Task: estimate the HSE06 hybrid DFT result for a substitutional Ba impurity at the Hf site paired with Cu at an interstitial site in monoclinic HfO2 [P21/c] (charge +1, spin 1, about C1 symmetry, nucleus: O with 1 O at 2.04 Å and 4 Hf at 2.14 to 2.75 Å, 4.88 Å from the atom with the most spin).
Answer: p-projected spin magnetization within the atom's PAW sphere 0.443 electrons

Task: estimate the HSE06 hybrid DFT result for a substitutional Si impurity at the Zr site paired with H at an interstitial site in m-ZrO2 (charge 0, spin 1/2, about C1 symmetry, nucleus: O with 1 Si at 1.63 Å and 2 Zr at 2.13 to 2.24 Å, 1.63 Å from the atom with the most spin) (remark: this charge is never the stable one).
Answer: p-projected spin magnetization within the atom's PAW sphere 0.037 electrons

Q: What does HSE06 hybrid DFT give for a substitutional Al impurity at the Si site paired with a substitutional Hf impurity at the Si site in β-Si3N4 [P63/m] (charge 0, spin 1/2, about Cs symmetry, nucleus: N with 1 Si at 1.72 Å, 1 Al at 1.86 Å and 1 Hf at 2.02 Å, with the most spin)?
A: The p-projected spin magnetization within the atom's PAW sphere is 0.456 electrons.

Q: What does HSE06 hybrid DFT give for Si on Hf's site next to a vacancy of O in HfSiO4 [I41/amd] (charge +1, spin 1/2, about Cs symmetry, nucleus: O with 1 Si at 1.63 Å and 2 Hf at 2.20 to 2.23 Å, 1.63 Å from the atom with the most spin) (remark: this charge is never the stable one)?
A: The p-projected spin magnetization within the atom's PAW sphere is 0.064 electrons.

Q: What does HSE06 hybrid DFT give for a substitutional Zr impurity at the Si site paired with the O self-interstitial in alpha-quartz SiO2 (charge -1, spin 1/2, about C1 symmetry, nucleus: O with 1 Si at 1.79 Å, 1 O at 2.04 Å and 1 Zr at 2.06 Å, part of the defect and with the most spin)?
A: The p-projected spin magnetization within the atom's PAW sphere is 0.506 electrons.

Q: What does HSE06 hybrid DFT give for a substitutional Se impurity at the N site in AlN (charge 0, spin 1/2, about Cs symmetry, nucleus: N with 4 Al at 1.88 to 1.89 Å, 1.89 Å from the atom with the most spin)?
A: The p-projected spin magnetization within the atom's PAW sphere is 0.014 electrons.

Task: estimate the HSE06 hybrid DFT result for Rh on Hf's site in HfZrO4 [Pc] (polar orthorhombic phase, Hf and Zr in alternate (001) planes, charge 0, spin 1/2, about C1 symmetry, nucleus: O with 1 Rh at 1.98 Å, 1 Zr at 2.21 Å and 1 Hf at 2.22 Å, 1.98 Å from the atom with the most spin).
Answer: p-projected spin magnetization within the atom's PAW sphere 0.077 electrons

Task: estimate the HSE06 hybrid DFT result for Fe on Ga's site next to S on O's site in β-Ga2O3 [C2/m] (charge 0, spin 5/2, on the O site with 3 Ga at a mean 1.91 Å and the Ga site with 6 O at a mean 2.00 Å, about C1 symmetry, nucleus: O with 3 Ga at 1.86 to 2.10 Å and 1 Fe at 2.01 Å, 2.01 Å from the atom with the most spin).
Answer: p-projected spin magnetization within the atom's PAW sphere 0.073 electrons

Task: estimate the HSE06 hybrid DFT result for Rh on In's site in bixbyite In2O3 [Ia-3] (charge +2, spin 1, on the In site with 6 O at a mean 2.18 Å, about Ci symmetry, nucleus: O with 1 Rh at 1.87 Å and 3 In at 2.28 to 2.45 Å, 1.87 Å from the atom with the most spin, mean of 2 alike).
Answer: p-projected spin magnetization within the atom's PAW sphere 0.256 electrons

Q: What does HSE06 hybrid DFT give for a substitutional Ga impurity at the Al site paired with the Al vacancy in corundum (Al2O3) (charge -1, spin 1, about C1 symmetry, nucleus: O with 3 Al at 1.87 to 1.99 Å, 7.0 Å from the atom with the most spin)?
A: The p-projected spin magnetization within the atom's PAW sphere is 0.652 electrons.

Q: What does HSE06 hybrid DFT give for F on O's site next to Ga on Mg's site in MgO [Fm-3m] (charge +1, spin 1/2, about C4v symmetry, nucleus: O with 1 Ga at 1.94 Å and 5 Mg at 2.15 Å, 1.94 Å from the atom with the most spin) (remark: this charge is never the stable one)?
A: The p-projected spin magnetization within the atom's PAW sphere is 0.015 electrons.